DFT results

HSE06 on r2SCAN geometries run on amorphous InGaZnO4 of low density (5.24 g/cm³), O atom (bonded to 1 In, 1 Ga and 2 Zn; 3.99 Å from the defect) at interstitial H (charge -1; as a hydroxyl; nearest metals Zn at 2.5 Å, In at 2.7 Å, Zn at 2.7 Å, Ga at 3.0 Å and Zn at 3.2 Å) (remark: such values missed their lab check; a learned potential made the glass; metals trap two of the electrons, and in HSE06 such forms are almost never as stable as charge +1; includes a lasting rearrangement of the glass) finished: electric quadrupole coupling constant C_Q of the O-17 nucleus = 2.07 MHz
transition-state theory on optB88-vdW//r2SCAN+rVV10 run on clean molybdenum (110) surface, tricarbonyl(cycloheptatriene)molybdenum adsorbed on a full inhibitor layer of aniline (bound by aniline → C6H6N* + ½ H2; 2.6 per nm²), less one molecule per cell,, supercell area 1.54 nm², p_gas = 10 Pa (remark: not checked against measurements; the adsorbed molecule has taken so much charge that it has all but reacted; with estimated vibrations) finished: log10 θ_mol,eq (fractional, non-reactive) at 250 °C = 0.0
r2SCAN-D4//ωB97X-D3(BJ) run on gas-phase dissociative ionization e⁻ + SiH(OEt)2 → Si(OEt)2 + H⁺ + 2 e⁻ (remark: not checked against measurements) finished: thermochemical threshold at 0 K = 15.53 eV
r2SCAN ΔSCF run on amorphous In-Ga-Zn-O (In:Ga:Zn = 1:1:2), O atom (neighbours Ga at 1.83 Å (which has 4 O), Zn at 1.87 Å (4 O), Zn at 1.93 Å (4 O)), pristine structure from quench run 4 (remark: not checked against measurements; a learned potential made the glass) finished: O 1s binding energy relative to the average for oxygen in the defect-free film = 0.04 eV
r²SCAN run on CaSi2 (R-3m) (0001) plane, Si-terminated, no roughness or adsorbates, termination with the outermost layer 0.95 Å above the (Si) layer beneath it, primitive surface unit cell finished: first interlayer spacing relaxation (negative if contracted) = -24.5 %
LDA run on Zr-alloyed SrTiO3 perovskite with 1 Zr on the Ti sublattice per 4 formula units, (110) film, +2% epitaxial strain, P1 structure, pseudocubic cell with a ≤ b (remark: the same calculation in PBEsol on the r2SCAN+rVV10 structure missed its lab check; for one orientation of the dopants) finished: ε_∞,aa = 5.66, high-frequency relative permittivity ε_∞ in the b direction = 5.66, clamped-ion dielectric constant in the c direction = 5.45
ωB97M-V//ωB97X-D3(BJ) run on gaseous RuMe4, name: tetramethylruthenium finished: contribution of ruthenium 4d atomic orbitals to the molecular orbital holding the excess electron in the relaxed anion = 60 %, contribution of carbon 2p atomic orbitals to the molecular orbital holding the excess electron in the relaxed anion = 27 %, contribution of hydrogen 1s atomic orbitals to the molecular orbital holding the excess electron in the relaxed anion = 6 %, contribution of carbon 2s atomic orbitals to the molecular orbital holding the excess electron in the relaxed anion = 4 %, rms radius of the anion orbital holding the extra electron after geometry relaxation = 1.8 Å
HSE06 on r2SCAN+rVV10 geometries run on zinc blende Ga0.75Sc0.25N doped with 2.08% Y on the cation sites, unstressed, disorder represented by a single Ga35Sc12YN48 quasirandom cell (remark: not checked against measurements) finished: energy above the wurtzite phase = 62.9 meV per formula unit
PBEsol on r2SCAN+rVV10 geometries run on freestanding (101)-oriented HfO2 thin film 4 cation layers thick, cut from the ferroelectric orthorhombic Pca2_1 phase, polar axis along c, clean surfaces (remark: not checked against measurements) finished: bulk energy of the parent phase with respect to monoclinic P21/c bulk = 60.0 meV per cation, vacuum level on the side the polarization points toward minus that on the opposite side = -1.05 eV
HSE06 on r2SCAN geometries run on amorphous In-Ga-Zn-O (In:Ga:Zn = 1:1:4), O atom (bonded to 1 In, 1 Ga and 1 Zn; 2.91 Å from the defect) at interstitial H (charge -1; as H on metal; nearest metals Ga at 1.5 Å, Ga at 2.3 Å, Zn at 2.5 Å, Zn at 3.0 Å and Ga at 3.1 Å) (remark: such values missed their lab check; a learned potential made the glass; usually not the lowest form at this charge) finished: electric quadrupole coupling constant C_Q of the O-17 nucleus = 6.04 MHz
r2SCAN+rVV10 run on amorphous Al2O3 with 7.2 OH per nm², reaction O-H* + Hf(NMe2)4 → O-Hf(NMe2)3* + HNMe2 (Hf(NMe2)4 = tetrakis(dimethylamido)hafnium) at a full inhibitor layer of butylphosphonic acid (bound by BuPO3H2 + OH* → PC4H10O3* + H2O; 5.4 per nm²), 1.11 nm² cell (remark: not checked against measurements; from a constrained structure, not a true saddle; one patch of a glass that a learned potential made; the reference layer relaxed to a lower form; the slab has a lower form) finished: transition-state energy referenced to the reactants at infinite separation = 13.43 eV, transition-state energy relative to the adsorbed state = 14.09 eV
optB88-vdW//rev-vdW-DF2 run on the reaction CH3NH* → CH3* + NH* on Si-terminated Mo5Si3(110) (remark: the same calculation in rev-vdW-DF2 missed its lab check) finished: forward activation barrier from the adsorbed reactant = 2.41 eV